Computed values

Calculations on Sr2Mg6Al3 (space group #189) with r²SCAN yield a hyperbolic window width of 0.00 eV and a mean imaginary part of the interband dielectric function from 800 to 2500 nm of 43.
With r²SCAN, we obtain for Ca5AuZn2 (space group #140) a hyperbolic window width of 0.00 eV and a mean imaginary part of the interband dielectric function from 800 to 2500 nm of 37.
Calculations on SrCuIn5 (space group #123) with r²SCAN yield a hyperbolic window width of 0.00 eV and a mean imaginary part of the interband dielectric function from 800 to 2500 nm of 50.
With r²SCAN, we obtain for La2Cu3Ga4Ge (space group #115) a hyperbolic window width of 0.00 eV and a mean imaginary part of the interband dielectric function from 800 to 2500 nm of 33.
Calculations on Sr2ScO4 (space group #139) with r²SCAN yield a hyperbolic window width of 0.35 eV and a mean imaginary part of the interband dielectric function from 800 to 2500 nm of 4.9.
Calculations on Y6RhS5 (space group C2/m) with r²SCAN yield a hyperbolic window width of 0.00 eV and a mean imaginary part of the interband dielectric function from 800 to 2500 nm of 27.
With r²SCAN, we obtain for YPdPtAl (space group #186) a hyperbolic window width of 0.00 eV and a mean imaginary part of the interband dielectric function from 800 to 2500 nm of 39.
Calculations on PdGa5 (space group #140) with r²SCAN yield a hyperbolic window width of 0.00 eV and a mean imaginary part of the interband dielectric function from 800 to 2500 nm of 59.
With r²SCAN, we obtain for Sc3PdGa3 (space group #12) a hyperbolic window width of 0.00 eV and a mean imaginary part of the interband dielectric function from 800 to 2500 nm of 40.
With r²SCAN, we obtain for SrPd2In2 (space group I4/mmm) a hyperbolic window width of 0.00 eV and a mean imaginary part of the interband dielectric function from 800 to 2500 nm of 39.
Calculations on Sr2Au2Sn (space group C2/c) with r²SCAN yield a hyperbolic window width of 0.00 eV and a mean imaginary part of the interband dielectric function from 800 to 2500 nm of 43.
With r²SCAN, we obtain for LaY2Ag2Al7 (space group R-3m) a hyperbolic window width of 0.00 eV and a mean imaginary part of the interband dielectric function from 800 to 2500 nm of 29.
Calculations on Ca2CuZn5 (space group #63) with r²SCAN yield a hyperbolic window width of 0.00 eV and a mean imaginary part of the interband dielectric function from 800 to 2500 nm of 56.
Calculations on 1T-NbS2 (space group P-3m1) with r2SCAN+rVV10 yield a hyperbolic window width of 0.16 eV and a mean imaginary part of the interband dielectric function from 800 to 2500 nm of 8.9.
With r²SCAN, we obtain for Ba2Pd4GaGe3 (space group #115) a hyperbolic window width of 0.00 eV and a mean imaginary part of the interband dielectric function from 800 to 2500 nm of 40.
Calculations on NbRhAl (space group #194) with r²SCAN yield a hyperbolic window width of 0.00 eV and a mean imaginary part of the interband dielectric function from 800 to 2500 nm of 42.
Calculations on BaAu2SiTe4 (space group #121) with r2SCAN+rVV10 yield a hyperbolic window width of 0.01 eV and a mean imaginary part of the interband dielectric function from 800 to 2500 nm of 3.8.
Calculations on BaMg4Ag4 (space group #87) with r²SCAN yield a hyperbolic window width of 0.00 eV and a mean imaginary part of the interband dielectric function from 800 to 2500 nm of 34.
Calculations on Ca2Rh4Sn3Sb (space group #115) with r²SCAN yield a hyperbolic window width of 0.00 eV and a mean imaginary part of the interband dielectric function from 800 to 2500 nm of 40.
Calculations on BaPd2Zn2 (space group I4/mmm) with r²SCAN yield a hyperbolic window width of 0.00 eV and a mean imaginary part of the interband dielectric function from 800 to 2500 nm of 40.
Calculations on La3RhPt (space group P21/m) with r²SCAN yield a hyperbolic window width of 0.00 eV and a mean imaginary part of the interband dielectric function from 800 to 2500 nm of 40.
Calculations on LaGaSnGe (space group Pmmm) with r²SCAN yield a hyperbolic window width of 0.00 eV and a mean imaginary part of the interband dielectric function from 800 to 2500 nm of 55.
Calculations on Hf2Co2Al (space group #71) with r²SCAN yield a hyperbolic window width of 0.00 eV and a mean imaginary part of the interband dielectric function from 800 to 2500 nm of 36.
With r²SCAN, we obtain for CaGa4Al (space group #191) a hyperbolic window width of 0.00 eV and a mean imaginary part of the interband dielectric function from 800 to 2500 nm of 44.